{"formula": "amorphous In-Ga-Zn-O (In:Ga:Zn = 5:1:6)", "case": "Zn atom (with a share of the trapped electrons; neighbours O at 1.90, 1.94 and 2.04 Å; nearest metal In at 2.53 Å; 2.26 Å from the defect) at interstitial H (charge -1; as a hydroxyl; nearest metals Zn at 2.3 Å, Zn at 2.4 Å, Zn at 2.5 Å, In at 2.5 Å and Zn at 2.8 Å)", "xc": "r2SCAN meta-GGA", "remark": "a learned potential made the glass; it may ionize in a larger cell; metals trap two of the electrons, and in HSE06 such forms are almost never as stable as charge +1", "gain ΔNs in sphere-integrated s-state occupation, referenced to the same atom in the defect-free system": 0.06}
{"formula": "amorphous In-Ga-Zn-O (In:Ga:Zn = 3:2:1)", "case": "In atom (with a share of the trapped electrons; neighbours O at 2.09, 2.10, 2.22 and 2.22 Å; nearest metal Ga at 2.70 Å; 3.15 Å from the defect) at interstitial H (charge -1; as a hydroxyl; nearest metals Ga at 2.3 Å, In at 2.3 Å, In at 2.6 Å, In at 2.9 Å and Ga at 2.9 Å)", "xc": "r2SCAN meta-GGA", "remark": "a learned potential made the glass; it may ionize in a larger cell; metals trap two of the electrons, and in HSE06 such forms are almost never as stable as charge +1", "gain ΔNs in sphere-integrated s-state occupation, referenced to the same atom in the defect-free system": 0.07}
{"formula": "amorphous In-Ga-Zn oxide (In:Ga:Zn = 2:3:1)", "case": "Ga atom (with a share of the trapped electrons; neighbours O at 1.84, 1.96 and 2.15 Å; nearest metal In at 2.84 Å; 1.49 Å from the defect) at an O vacancy (charge 0; the missing O was bonded to 1 In and 2 Ga; nearest metals Ga at 1.5 Å, In at 1.9 Å, Ga at 2.4 Å, Ga at 3.3 Å and Ga at 3.7 Å)", "xc": "r2SCAN meta-GGA", "remark": "a learned potential made the glass", "gain ΔNs in sphere-integrated s-state occupation, referenced to the same atom in the defect-free system": 0.14}
{"formula": "amorphous In-Zn oxide (In:Zn = 2:1)", "case": "In atom (with a share of the trapped electrons; neighbours O at 2.09, 2.12 and 2.16 Å; nearest metal Zn at 3.31 Å; 3.99 Å from the defect) at interstitial H (charge -1; as a hydroxyl; nearest metals Zn at 2.1 Å, Zn at 2.4 Å, In at 2.7 Å, In at 2.8 Å and In at 2.9 Å)", "xc": "r2SCAN meta-GGA", "remark": "a learned potential made the glass; it may ionize in a larger cell; metals trap two of the electrons, and in HSE06 such forms are almost never as stable as charge +1", "gain ΔNs in sphere-integrated s-state occupation, referenced to the same atom in the defect-free system": 0.18}
{"formula": "InGaZnO₄ with an amorphous structure", "case": "Ga atom (with a share of the trapped electrons; neighbours O at 1.85, 1.85 and 2.03 Å; nearest metal Ga at 2.49 Å; 1.55 Å from the defect) at an O vacancy holding one H (charge -1; as H on metal; the missing O was bonded to 2 Ga and 1 Zn; nearest metals Ga at 1.5 Å, Ga at 1.5 Å, Zn at 2.0 Å, Zn at 3.8 Å and In at 3.8 Å)", "xc": "r2SCAN meta-GGA", "remark": "a learned potential made the glass; metals trap two of the electrons, and in HSE06 such forms are almost never as stable as charge +1", "gain ΔNs in sphere-integrated s-state occupation, referenced to the same atom in the defect-free system": 0.11}
{"formula": "a-InGaO (In:Ga = 2:1)", "case": "In atom (with a share of the trapped electrons; neighbours O at 2.07, 2.19, 2.25, 2.29 and 2.43 Å; nearest metal In at 2.86 Å; 2.15 Å from the defect) at an O vacancy holding one H (charge -1; as H on metal; the missing O was bonded to 3 In and 1 Ga; nearest metals In at 1.9 Å, Ga at 2.1 Å, In at 2.1 Å, In at 2.6 Å and In at 3.3 Å)", "xc": "r2SCAN meta-GGA", "remark": "a learned potential made the glass; the structure isn't a minimum in HSE06; it may ionize in a larger cell; metals trap two of the electrons, and in HSE06 such forms are almost never as stable as charge +1", "gain ΔNs in sphere-integrated s-state occupation, referenced to the same atom in the defect-free system": 0.08}
{"formula": "amorphous In-Ga-Zn oxide (In:Ga:Zn = 1:3:6)", "case": "Ga atom (with a share of the trapped electrons; neighbours O at 1.92, 1.93 and 1.94 Å; nearest metal Zn at 2.41 Å; 3.89 Å from the defect) at an O vacancy holding one H (charge -1; as H on metal; the missing O was bonded to 1 Ga and 3 Zn; nearest metals Ga at 1.8 Å, Zn at 2.0 Å, Zn at 2.0 Å, Zn at 2.6 Å and In at 3.3 Å)", "xc": "r2SCAN meta-GGA", "remark": "a learned potential made the glass; it may ionize in a larger cell; metals trap two of the electrons, and in HSE06 such forms are almost never as stable as charge +1", "gain ΔNs in sphere-integrated s-state occupation, referenced to the same atom in the defect-free system": 0.15}
{"formula": "a-InGaO (In:Ga = 3:1)", "case": "In atom (with a share of the trapped electrons; neighbours O at 2.13, 2.20, 2.21, 2.25 and 2.33 Å; nearest metal In at 3.02 Å; 2.36 Å from the defect) at an O vacancy holding one H (charge -1; as H on metal; the missing O was bonded to 4 In; nearest metals In at 1.7 Å, In at 2.3 Å, In at 2.4 Å, In at 2.7 Å and In at 3.2 Å)", "xc": "r2SCAN meta-GGA", "remark": "a learned potential made the glass; it may ionize in a larger cell; metals trap two of the electrons, and in HSE06 such forms are almost never as stable as charge +1", "gain ΔNs in sphere-integrated s-state occupation, referenced to the same atom in the defect-free system": 0.09}